{"compound": "NbMoN2", "space_group": "P3m1", "method": "PET-OMat-S (machine-learned potential)", "volume [Å³ per atom]": 10.6}
{"compound": "AlInSb2", "space_group": "P3m1, #156", "system": "uniaxially strained by +2% along [11-20]", "method": "PET-OMAD-S (machine-learned potential)", "volume [Å³ per atom]": 32.0}
{"compound": "HfP2Sr", "space_group": "R-3m, #166", "system": "at a pressure of 1.5 GPa", "method": "SevenNet-l3i5 (machine-learned potential)", "volume [Å³ per atom]": 22.5}
{"compound": "BCd2LaRu2", "space_group": "P4/mmm, #123", "system": "+1.5% biaxial strain parallel to (001)", "method": "DFT-PBEsol", "volume [Å³ per atom]": 18.2}